Simulation summary

formula	symmetry	method	result
trigonal CuIn2Ni3Zr2	No. 156	r²SCAN	ε2 at 0.5 eV excluding the intraband (Drude) term 45; ε2 at 0.75 eV excluding the intraband (Drude) term 41; ε2 at 1 eV excluding the intraband (Drude) term 23; ε2 at 1.25 eV excluding the intraband (Drude) term 17; ε2 at 1.5 eV excluding the intraband (Drude) term 12; ε2 at 2 eV excluding the intraband (Drude) term 18
orthorhombic AgBa3Ga4	No. 59	r²SCAN	ε2 at 0.5 eV excluding the intraband (Drude) term 20; ε2 at 0.75 eV excluding the intraband (Drude) term 22; ε2 at 1 eV excluding the intraband (Drude) term 31; ε2 at 1.25 eV excluding the intraband (Drude) term 24; ε2 at 1.5 eV excluding the intraband (Drude) term 23; ε2 at 2 eV excluding the intraband (Drude) term 17
monoclinic CaGaGe	No. 12	r²SCAN	ε2 at 0.5 eV excluding the intraband (Drude) term 13; ε2 at 0.75 eV excluding the intraband (Drude) term 14; ε2 at 1 eV excluding the intraband (Drude) term 15; ε2 at 1.25 eV excluding the intraband (Drude) term 18; ε2 at 1.5 eV excluding the intraband (Drude) term 21; ε2 at 2 eV excluding the intraband (Drude) term 24
tetragonal Ni6P5Sc2	No. 139	r²SCAN	ε2 at 3 eV excluding the intraband (Drude) term 13; ε2 at 5 eV excluding the intraband (Drude) term 8.4
tetragonal Ca2Cu4Si3Zn	No. 115	r²SCAN	ε2 at 3 eV excluding the intraband (Drude) term 8.0; ε2 at 5 eV excluding the intraband (Drude) term 7.2
tetragonal IrPd3Y4	No. 123	r²SCAN	ε2 at 3 eV excluding the intraband (Drude) term 6.4; ε2 at 5 eV excluding the intraband (Drude) term 10
hexagonal In3Nb3Rh2	No. 189	r²SCAN	ε2 at 3 eV excluding the intraband (Drude) term 18; ε2 at 5 eV excluding the intraband (Drude) term 13
rhombohedral C3PTi4	No. 166	r²SCAN	ε2 at 3 eV excluding the intraband (Drude) term 15; ε2 at 5 eV excluding the intraband (Drude) term 11
MgHf2Ga9	P4/mmm	r²SCAN	ε2 at 0.5 eV excluding the intraband (Drude) term 151; ε2 at 0.75 eV excluding the intraband (Drude) term 71; ε2 at 1 eV excluding the intraband (Drude) term 46; ε2 at 1.25 eV excluding the intraband (Drude) term 37; ε2 at 1.5 eV excluding the intraband (Drude) term 34; ε2 at 2 eV excluding the intraband (Drude) term 30
Pd2Cu3Zn	C2/m	r²SCAN	ε2 at 3 eV excluding the intraband (Drude) term 9.1; ε2 at 5 eV excluding the intraband (Drude) term 6.2
tetragonal Al3Au4Ca2In	No. 115	r²SCAN	ε2 at 0.5 eV excluding the intraband (Drude) term 119; ε2 at 0.75 eV excluding the intraband (Drude) term 71; ε2 at 1 eV excluding the intraband (Drude) term 35; ε2 at 1.25 eV excluding the intraband (Drude) term 22; ε2 at 1.5 eV excluding the intraband (Drude) term 17; ε2 at 2 eV excluding the intraband (Drude) term 16
Mg8Ir2Zn	C2/m	r²SCAN	ε2 at 0.5 eV excluding the intraband (Drude) term 68; ε2 at 0.75 eV excluding the intraband (Drude) term 57; ε2 at 1 eV excluding the intraband (Drude) term 39; ε2 at 1.25 eV excluding the intraband (Drude) term 34; ε2 at 1.5 eV excluding the intraband (Drude) term 29; ε2 at 2 eV excluding the intraband (Drude) term 24
orthorhombic BrHg2Tl	No. 63	r2SCAN+rVV10	ε2 at 3 eV excluding the intraband (Drude) term 13; ε2 at 5 eV excluding the intraband (Drude) term 6.2
orthorhombic BPt2	No. 58	r²SCAN	ε2 at 0.5 eV excluding the intraband (Drude) term 16; ε2 at 0.75 eV excluding the intraband (Drude) term 14; ε2 at 1 eV excluding the intraband (Drude) term 11; ε2 at 1.25 eV excluding the intraband (Drude) term 12; ε2 at 1.5 eV excluding the intraband (Drude) term 13; ε2 at 2 eV excluding the intraband (Drude) term 16
Hf2TiInN	P4/mmm	r²SCAN	ε2 at 3 eV excluding the intraband (Drude) term 18; ε2 at 5 eV excluding the intraband (Drude) term 9.4
orthorhombic AgCu6Pt5	No. 65	r²SCAN	ε2 at 0.5 eV excluding the intraband (Drude) term 54; ε2 at 0.75 eV excluding the intraband (Drude) term 42; ε2 at 1 eV excluding the intraband (Drude) term 33; ε2 at 1.25 eV excluding the intraband (Drude) term 26; ε2 at 1.5 eV excluding the intraband (Drude) term 24; ε2 at 2 eV excluding the intraband (Drude) term 16
Ca2AgAu	Amm2	r²SCAN	ε2 at 3 eV excluding the intraband (Drude) term 4.3; ε2 at 5 eV excluding the intraband (Drude) term 4.1
orthorhombic CePt	No. 63	r²SCAN	ε2 at 0.5 eV excluding the intraband (Drude) term 32; ε2 at 0.75 eV excluding the intraband (Drude) term 21; ε2 at 1 eV excluding the intraband (Drude) term 15; ε2 at 1.25 eV excluding the intraband (Drude) term 12; ε2 at 1.5 eV excluding the intraband (Drude) term 10; ε2 at 2 eV excluding the intraband (Drude) term 13
monoclinic AsSb2Sc4Se	No. 10	r²SCAN	ε2 at 3 eV excluding the intraband (Drude) term 12; ε2 at 5 eV excluding the intraband (Drude) term 7.9
tetragonal AgAs2Y	No. 129	r²SCAN	ε2 at 3 eV excluding the intraband (Drude) term 10; ε2 at 5 eV excluding the intraband (Drude) term 8.0
TiFeAl	Cmcm	r²SCAN	ε2 at 0.5 eV excluding the intraband (Drude) term 46; ε2 at 0.75 eV excluding the intraband (Drude) term 34; ε2 at 1 eV excluding the intraband (Drude) term 31; ε2 at 1.25 eV excluding the intraband (Drude) term 28; ε2 at 1.5 eV excluding the intraband (Drude) term 24; ε2 at 2 eV excluding the intraband (Drude) term 19
orthorhombic Ni3Rh3Ti2	No. 47	r²SCAN	ε2 at 0.5 eV excluding the intraband (Drude) term 34; ε2 at 0.75 eV excluding the intraband (Drude) term 32; ε2 at 1 eV excluding the intraband (Drude) term 30; ε2 at 1.25 eV excluding the intraband (Drude) term 34; ε2 at 1.5 eV excluding the intraband (Drude) term 40; ε2 at 2 eV excluding the intraband (Drude) term 51
hexagonal LaPdZn3	No. 194	r²SCAN	ε2 at 3 eV excluding the intraband (Drude) term 7.3; ε2 at 5 eV excluding the intraband (Drude) term 6.9
BaAu2Ge2	P4/nmm	r²SCAN	ε2 at 3 eV excluding the intraband (Drude) term 11; ε2 at 5 eV excluding the intraband (Drude) term 6.7
Pa3P4	I-43d	r²SCAN	ε2 at 0.5 eV excluding the intraband (Drude) term 44; ε2 at 0.75 eV excluding the intraband (Drude) term 18; ε2 at 1 eV excluding the intraband (Drude) term 9.6; ε2 at 1.25 eV excluding the intraband (Drude) term 15; ε2 at 1.5 eV excluding the intraband (Drude) term 12; ε2 at 2 eV excluding the intraband (Drude) term 15
rhombohedral Ru2Y4Zn	No. 166	r²SCAN	ε2 at 3 eV excluding the intraband (Drude) term 11; ε2 at 5 eV excluding the intraband (Drude) term 9.4
cubic GaPV6	No. 200	r²SCAN	ε2 at 0.5 eV excluding the intraband (Drude) term 83; ε2 at 0.75 eV excluding the intraband (Drude) term 51; ε2 at 1 eV excluding the intraband (Drude) term 45; ε2 at 1.25 eV excluding the intraband (Drude) term 45; ε2 at 1.5 eV excluding the intraband (Drude) term 30; ε2 at 2 eV excluding the intraband (Drude) term 31
La2GaAs	Cmcm	r2SCAN+rVV10	ε2 at 0.5 eV excluding the intraband (Drude) term 17; ε2 at 0.75 eV excluding the intraband (Drude) term 13; ε2 at 1 eV excluding the intraband (Drude) term 7.8; ε2 at 1.25 eV excluding the intraband (Drude) term 12; ε2 at 1.5 eV excluding the intraband (Drude) term 11; ε2 at 2 eV excluding the intraband (Drude) term 12
hexagonal PtRh2Zn3Zr3	No. 189	r²SCAN	ε2 at 3 eV excluding the intraband (Drude) term 16; ε2 at 5 eV excluding the intraband (Drude) term 9.6
trigonal Ca2PtZn6	No. 164	r²SCAN	ε2 at 0.5 eV excluding the intraband (Drude) term 114; ε2 at 0.75 eV excluding the intraband (Drude) term 57; ε2 at 1 eV excluding the intraband (Drude) term 41; ε2 at 1.25 eV excluding the intraband (Drude) term 32; ε2 at 1.5 eV excluding the intraband (Drude) term 30; ε2 at 2 eV excluding the intraband (Drude) term 16
RhAuBi4	C2/c	r2SCAN+rVV10	ε2 at 3 eV excluding the intraband (Drude) term 21; ε2 at 5 eV excluding the intraband (Drude) term 7.5
Nb3W2B6	Cmmm	r²SCAN	ε2 at 3 eV excluding the intraband (Drude) term 15; ε2 at 5 eV excluding the intraband (Drude) term 13